First-principles data

## tetragonal BaScGa in P4/nmm, no. 129
revTPSS results
density of states N(E) averaged over approximately E_F ± 0.2 eV: 0.499 states/eV per atom

## FePd5 in P-62m
r2SCAN results
remark: doubtful: two programs disagree under PBEsol
density of states N(E) averaged over approximately E_F ± 0.2 eV: 0.642 states/eV per atom

## orthorhombic GaAlNP in P222_1, no. 17
r2SCAN results
remark: doubtful: the average over energy may be far from the value at the Fermi level itself, and can even change the other way
density of states N(E) averaged over approximately E_F ± 0.2 eV: 0.046 states/eV per atom

## monoclinic CuAu2 in C2/m, no. 12
r2SCAN results
density of states N(E) averaged over approximately E_F ± 0.2 eV: 0.270 states/eV per atom

## orthorhombic LiPr2S3H in Immm, no. 71
PBEsol results
remark: doubtful
density of states N(E) averaged over approximately E_F ± 0.2 eV: 2.310 states/eV per atom

## Nb5Ir in Cmmm
PBEsol results
density of states N(E) averaged over approximately E_F ± 0.2 eV: 0.582 states/eV per atom
isotropic shear modulus μ (Hill approximation): 86.31 GPa
aggregate Young's modulus Y (VRH): 228.9 GPa
isotropic Poisson ratio (VRH): 0.326
polycrystalline longitudinal elastic wave velocity v_l: 5.558 km s⁻¹
polycrystalline transverse sound velocity: 2.824 km s⁻¹

## monoclinic Ba2N2H in C2/c, no. 15
PBEsol results
density of states N(E) averaged over approximately E_F ± 0.2 eV: 0.411 states/eV per atom

## NbCr2C2 in R-3m, -0.75% uniaxial strain along [1-100]
HISS results
remark: doubtful: this method may have relaxed the cell to another structure than the given one
density of states N(E) averaged over approximately E_F ± 0.2 eV: 0.548 states/eV per atom
elastic strain energy: -13.81 meV/atom
uniaxial stress (tension positive): -3.744 GPa

## AuSn2Sb in R-3m, +3% biaxial strain in the (0001) plane, other dimensions held
r2SCAN results
density of states N(E) averaged over approximately E_F ± 0.2 eV: 0.435 states/eV per atom
average Fermi velocity: 9.646 10⁵ m/s
elastic strain energy: 18.25 meV/atom
mean in-plane stress σ_∥ (positive = tensile): 3.604 GPa

## tetragonal Hf2Ge in I4/mcm, no. 140, -3% biaxial strain in the (001) plane, other dimensions held
PBEsol results
density of states N(E) averaged over approximately E_F ± 0.2 eV: 0.441 states/eV per atom
elastic strain energy: 39.31 meV/atom
mean in-plane stress σ_∥ (positive = tensile): -11.82 GPa

## tetragonal NbCu in P4/mmm, no. 123
TPSS results
density of states N(E) averaged over approximately E_F ± 0.2 eV: 0.846 states/eV per atom
average Fermi velocity: 5.371 10⁵ m/s

## ZrPdCu4 in F-43m
r2SCAN results
density of states N(E) averaged over approximately E_F ± 0.2 eV: 0.402 states/eV per atom

## orthorhombic CuAgSn8 in C222, no. 21
r2SCAN results
density of states N(E) averaged over approximately E_F ± 0.2 eV: 0.424 states/eV per atom

## orthorhombic Rh2Ni3 in Immm, no. 71, -1% biaxial strain in the (100) plane
r2SCAN results
density of states N(E) averaged over approximately E_F ± 0.2 eV: 0.972 states/eV per atom
spin polarization near the Fermi level: -62.87 %
max. atomic spin moment m_s: 0.951 μB
elastic strain energy: 3.358 meV/atom

## Mg2Ga in P-62m
rSCAN results
density of states N(E) averaged over approximately E_F ± 0.2 eV: 0.266 states/eV per atom

## tetragonal Mg2HgN2 in I4/mmm, no. 139
r2SCAN results
density of states N(E) averaged over approximately E_F ± 0.2 eV: 0.156 states/eV per atom